Computed values

[RPBE] Mn at the Σ9 (114)[1-10] symmetric tilt grain boundary in bcc Mo, one solute atom per 0.84 nm² (remark: only its sign in r2SCAN was checked against measurements): Rice-Wang change in the work of separation per solute atom (negative if embrittling) (solute at its most stable site on either fracture surface) = -0.02 eV
[RPBE] N dopant in an asymmetrical Σ9 [1-10] (111)/(-1-15) tilt grain boundary of FCC Cu, solute concentration at the boundary of 1 atom/1.00 nm² (remark: only its sign in r2SCAN was checked against measurements): Rice-Wang change in the work of separation per solute atom (negative if embrittling) (solute left where the cleavage finds it) = -0.30 eV
[GGA-PBEsol] Ru on the Al site at the (112)[1-10] symmetric tilt grain boundary in θ-CuAl2, solute concentration at the boundary of 1 atom/0.83 nm² (remark: not checked against measurements; a lower, rearranged form isn't counted; the fracture surfaces are metastable): Rice-Wang change in the work of separation per solute atom (negative if embrittling) (solute left where the cleavage finds it) = 1.21 eV
[GGA-PBEsol] As substituting Si at the coincidence heterointerface of B20-structure CoSi(001) with O-terminated α-quartz SiO2(0001), solute coverage 1 atom per 1.54 nm², 8:7 coincidence cell, 0° rotation, SiO2 strained 2.9% and 1.8% (remark: the same calculation in r2SCAN missed its lab check; an idealized interface, with no sites tried inside the SiO2; the partner has distorted; the host has moments that may be an artifact; the interface was relaxed in a higher electronic state; the conductor would break within itself first; the fracture surfaces are metastable; the bare oxygen-rich face may have a lower form): Rice-Wang change in the work of separation per solute atom (negative if embrittling) (solute on the CoSi fracture surface) = -1.38 eV
[r²SCAN] tungsten at the Σ7 (21-30)[0001] symmetric tilt grain boundary in hcp ruthenium, solute concentration at the boundary of 1 atom/0.61 nm² (remark: only its sign was checked against measurements; the host has moments that may be an artifact): Rice-Wang change in the work of separation per solute atom (negative if embrittling) (solute left where the cleavage finds it) = 0.50 eV, change in the work of separation per area (solute left where the cleavage finds it) = 0.13 J/m²
[GGA-PBEsol] aluminum at the coincidence-lattice interface between the (001) faces of Mo and TiN, solute coverage 1 atom per 0.79 nm², 8:9 coincidence cell, 45° rotation, TiN strained -0.7% and -0.7% (remark: the same calculation in r2SCAN missed its lab check; an idealized interface, with no sites tried inside the TiN): Rice-Wang change in the work of separation per solute atom (negative if embrittling) (solute on the TiN fracture surface) = 2.68 eV
[RPBE] (110) twin boundary in MnP-type NiSi with interstitial F, solute concentration at the boundary of 1 atom/0.68 nm² (remark: not checked against measurements; the fracture surfaces are metastable): Rice-Wang change in the work of separation per solute atom (negative if embrittling) (solute at its most stable site on either fracture surface) = -3.96 eV
[RPBE] B at the coincidence interface of Ir(111) with Ti-terminated TiN(111), one solute atom per 1.02 nm², matched at 16:13 surface cells, rotated by 13.9°, TiN strained by 0.8% and 0.8% (remark: the same calculation in r2SCAN missed its lab check; an idealized interface, with no sites tried inside the TiN; the conductor would break within itself first): Rice-Wang change in the work of separation per solute atom (negative if embrittling) (solute on the Ir fracture surface) = -0.39 eV
[r²SCAN] tungsten at the Σ5 (001) twist grain boundary in face-centered cubic rhodium, solute concentration at the boundary of 1 atom/0.72 nm² (remark: only its sign was checked against measurements): Rice-Wang change in the work of separation per solute atom (negative if embrittling) (solute at its most stable site on either fracture surface) = -0.24 eV, change in the work of separation per area (solute at its most stable site on either fracture surface) = -0.05 J/m²
[RPBE] N interstitial at the coincidence-lattice interface between tetragonal WSi2(110) and Si-terminated 3C-SiC(111), solute coverage 1 atom per 0.71 nm², 4:9 coincidence cell, 0.2° rotation, SiC strained -1.7% and -2.5% (remark: the same calculation in r2SCAN missed its lab check; an idealized interface, with no sites tried inside the SiC; includes a transfer of charge that parted faces wouldn't have): Rice-Wang change in the work of separation per solute atom (negative if embrittling) (solute on the SiC fracture surface) = -0.90 eV
[r²SCAN] thorium at the Σ5 (001) twist grain boundary in face-centered cubic iridium, solute concentration at the boundary of 1 atom/0.74 nm² (remark: only its sign was checked against measurements): Rice-Wang change in the work of separation per solute atom (negative if embrittling) (solute at its most stable site on either fracture surface) = -3.07 eV, change in the work of separation per area (solute at its most stable site on either fracture surface) = -0.67 J/m²
[GGA-PBEsol] interstitial O at the coincidence interface of Al-terminated θ-CuAl2(001) with O-terminated α-quartz SiO2(0001), solute coverage 1 atom per 1.08 nm², 3:5 coincidence cell, 15° rotation, SiO2 strained 3.5% and -0.4% (remark: the same calculation in r2SCAN missed its lab check; an idealized interface, with no sites tried inside the SiO2; the partner has distorted; the conductor would break within itself first; the fracture surfaces are metastable; the bare oxygen-rich face may have a lower form): Rice-Wang change in the work of separation per solute atom (negative if embrittling) (solute on the CuAl2 fracture surface) = 0.34 eV
[r²SCAN] Cl substituting for Ti at the coincidence interface of C54 TiSi2(001) with Ru(0001), one solute atom per 0.79 nm², matched at 1:3 surface cells, rotated by 29.9°, Ru strained by 2% and 1.4%, with a the shortest axis and c the longest (remark: this method missed its lab check; an idealized interface, with no sites tried inside the Ru; the conductor would break within itself first): Rice-Wang change in the work of separation per solute atom (negative if embrittling) (solute on the Ru fracture surface) = -5.45 eV, change in the work of separation per area (solute on the Ru fracture surface) = -1.11 J/m²
[RPBE] Mo substituting for Sc at the Σ5 (310)[001] symmetric tilt grain boundary in L12 Al3Sc, one solute atom per 1.06 nm² (remark: not checked against measurements): Rice-Wang change in the work of separation per solute atom (negative if embrittling) (solute at its most stable site on either fracture surface) = 0.12 eV
[RPBE] Ti substituting for Si at the (112)[1-10] symmetric tilt grain boundary in C11b WSi2, one solute atom per 0.82 nm² (remark: not checked against measurements): Rice-Wang change in the work of separation per solute atom (negative if embrittling) (solute left where the cleavage finds it) = 0.65 eV
[GGA-PBEsol] Cl_Sc substitutional defect at the Al3Sc(111)/Ru(0001) coincidence-lattice interface, one solute per 0.87 nm² of interface, lattice-matched at 3:13 surface cells with a 16.1° twist, mismatch strain of 2.7% and 2.7% taken up by Ru (remark: the same calculation in r2SCAN missed its lab check; an idealized interface, with no sites tried inside the Ru; the conductor would break within itself first): Rice-Wang change in the work of separation per solute atom (negative if embrittling) (solute on the Ru fracture surface) = -1.67 eV